DFT results

Within r²SCAN, the (321) KInAl$_2$Te$_4$ surface (I422, tetragonal) is found to have a specific surface energy of 0.24 J/m².
the (0001) D8₈ Mn$_5$Si$_3$ surface was studied in r²SCAN, where its specific surface energy equals 1.74 J/m².
Within r²SCAN, the (103) AgCdGaTe$_3$ surface (I$\bar{4}$2d, tetragonal) is found to have a specific surface energy of 0.31 J/m².
the (001) LiNiVO$_4$ surface (Imma, orthorhombic) was studied in r2SCAN+U (remark: may be polar), where its specific surface energy equals 2.16 J/m².
the (101) Ca$_2$HgZnS$_4$ surface (I$\bar{4}$2m, tetragonal) was studied in r²SCAN (remark: may be polar), where its specific surface energy equals 0.82 J/m².
Within r²SCAN, the (121) surface of Ta4Ru (I4/m) is found to have a specific surface energy of 2.77 J/m².
Within r2SCAN+U, the (001) Ca$_2$MnSnO$_6$ surface (P2$_1$/c, monoclinic) is found to have a specific surface energy of 1.41 J/m².
Within r²SCAN, the (110) Cr3Si-type Mo$_3$Os surface is found to have a specific surface energy of 3.19 J/m².
Within r²SCAN, the (01$\bar{1}$1) Y$_2$Ti$_2$Co$_{15}$ surface (R$\bar{3}$m, rhombohedral) is found to have a specific surface energy of 2.23 J/m².
Within r²SCAN, the (110) antiperovskite Ca$_3$SnO surface is found to have a specific surface energy of 0.95 J/m².
the (211) Er$_3$Au$_3$Sb$_4$ surface (I$\bar{4}$3d, cubic) was studied in r2SCAN+rVV10 (remark: may be polar), where its specific surface energy equals 1.19 J/m².
The (010) surface of NbW4 (C2/m) was studied in r²SCAN, where its specific surface energy equals 3.29 J/m².